Computed values

Q: What does PBEsol give for a (111)-cut slab of Ga3Lu (about 10 Å thick)?
A: The workfunction is 3.97 eV.

Q: What does LDA give for a Pb dopant on a Na site in NaTlF2 (R-3m) (1 in 7) (remark: doubtful: it includes the strain energy of another functional's geometry)?
A: The substitution energy is 2.12 eV.

Task: estimate the PBE+D3(BJ) result for CuSnO2 (P4mm).
Answer: a 3.846 Å, unit-cell parameter c 4.136 Å, volumetric mass density 5.814 g cm⁻³, average distance from each atom to its closest neighbor 2.031 Å and average interlayer distance d 4.136 Å

Task: estimate the PBE result for an In dopant on a Zn site in ordered Mg0.8Zn0.2O (Immm) (1 in 5).
Answer: calculated largest spacing between adjacent energy levels near the Fermi level 3.029 eV and calculated energy gap between occupied and unoccupied states 0.000 eV

Task: estimate the PET-MAD-S 1.6 (machine-learned potential) result for MoZrN2(11-20) surface (P-6m2) (9.0 Å film).
Answer: surface energy per unit area 1.73 J m-2

Task: estimate the LDA result for Zn5HgCd2S8 (Pm).
Answer: V/N 20.6 Å3/atom

Q: What does PBE+D3 give for ZnCd3S2Se2 (R3m) (remark: doubtful: it includes the strain energy of another functional's geometry)?
A: The formation energy per atom is -0.65 eV atom⁻¹.

Task: estimate the PBE result for ordered Hf0.25Ti0.75(110) surface (P4/mmm) (10.6 Å film).
Answer: surface energy per unit area 1.54 J m-2

Task: estimate the PBEsol result for neutral O in an interstitial position in pyrite-type CdSe2 (Pa-3) (24-atom cell).
Answer: maximum host-atom displacement 0.978 Å

Q: What does r²SCAN+D4 give for BiSbTe3 (P2/m)?
A: The calculated smallest direct gap is 0.241 eV.

Task: estimate the MACE-MPA-0 (machine-learned potential) result for a Fe dopant on an In site in InAs (R-3m) (under +0.8% of biaxial strain in the (111) plane, 1 in 16).
Answer: substitution energy 0.12 eV

Task: estimate the PBE result for Zn3BeS4 (P-43m).
Answer: CBM effective mass 0.22 m₀

Task: estimate the PBEsol result for a C dopant on a B site in Ru3YB2 (P6/mmm) (25% C).
Answer: near-Fermi-level density of states (DOS, window half-width ≈ 0.4 eV) 0.597 states/eV per atom

Task: estimate the r²SCAN+D3(BJ) result for Pt4Te7S (P3m1).
Answer: near-Fermi-level density of states (DOS, window half-width ≈ 0.4 eV) 0.356 states/eV per atom and ΔE_mix vs. P-3m1 PtS2 and P-3m1 PtTe2 27.07 meV/atom

Q: What does r²SCAN+SOC give for neutral antisite Sn on the Ge sublattice in SnInLa4Ge4 (P4/m) (30-atom cell)?
A: The near-Fermi-level density of states (DOS, window half-width ≈ 0.4 eV) is 0.438 states/eV per atom.

Q: What does r2SCAN give for the (110) facet of marshite (CuI) (14.8 Å film)?
A: The calculated energy gap is 1.93 eV.
In the lab, bulk CuI (F-43m) shows a band gap of 3.0 eV.

Task: estimate the PBE result for the (10-10) surface of Hf2S (P63/mmc) (8.7 Å film) (remark: doubtful: it includes the strain energy of another functional's geometry).
Answer: surface energy per unit area 2.19 J m-2

Task: estimate the B3LYP result for a neutral Ge vacancy defect in quartz-type GeO2 (27-atom cell).
Answer: calculated energy gap between occupied and unoccupied states 2.816 eV, net spin magnetisation per cell 4 Bohr magnetons and largest on-site spin moment 0.860 Bohr magnetons

Q: What does PBE give for Li3PS4 (I-42m)?
A: The V/N is 20.0 Å3/atom.

Task: estimate the PBEsol result for a neutral Si vacancy (site 3 of 5) in SiGe (Cm) (30-atom cell, Ge-rich).
Answer: defect formation energy 2.85 eV

Task: estimate the PBE result for Ga2InAsSb2(11-20) surface (P3m1) (4.4 Å film).
Answer: ionisation energy 4.99 eV

Q: What does PBE give for a neutral Ga interstitial in InGa4AlN6 (P3m1) (36-atom cell)?
A: The calculated largest spacing between adjacent energy levels near the Fermi level is 0.753 eV and the calculated energy gap between occupied and unoccupied states is 0.055 eV.

Task: estimate the HSE06 result for TaCuS3(001) surface (Pnma) (11.7 Å film).
Answer: ionisation energy 6.17 eV

Task: estimate the PBE result for AlSc3O6 (R3).
Answer: formation energy per atom -3.33 eV atom⁻¹

Q: What does WC give for a freestanding sheet of SnHfTeSSe2 (remark: doubtful: it includes the strain energy of another functional's geometry)?
A: The mixing enthalpy ΔH_mix with respect to HfSnS2Se2 and HfSnTe2Se2 in the same 2D structure is 4.328 meV/atom.

Task: estimate the MACE-MPA-0 (machine-learned potential) result for MoVN2(11-20) surface (P63/mmc) (4.2 Å film).
Answer: surface energy per unit area 1.87 J m-2

Task: estimate the PBEsol result for the (010) surface of Ge5SSe2Te2 (Cm) (8.0 Å film).
Answer: average distance from each atom to its closest neighbor 2.595 Å, vertical distance between the film's topmost and bottommost nuclei 6.566 Å and shortest interatomic contact 2.365 Å

Task: estimate the PBE result for VCrO4 (I41md).
Answer: net spin moment 0.50 Bohr magnetons per atom

Q: What does PBE+D3(BJ) give for a freestanding sheet of Sb2Se3 (Pnma) (1 layer)?
A: The formation energy per atom is -0.13 eV atom⁻¹.

Task: estimate the vdW-DF-cx result for YAl3N4 (Cmmm).
Answer: formation energy per atom -1.51 eV atom⁻¹

Q: What does PBE+D3(BJ) give for a freestanding sheet of ordered Sb2Se1.5Te1.5 (Pm) (1 layer)?
A: The average distance from each atom to its closest neighbor is 2.776 Å, the geometric thickness (center to center of the outermost atoms) is 12.05 Å, the a is 4.102 Å and the lattice parameter b is 11.36 Å.

Q: What does rev-vdW-DF2 give for the (11-20) surface of HgZnS2 (P3m1) (8.0 Å film)?
A: The ionisation energy is 6.08 eV.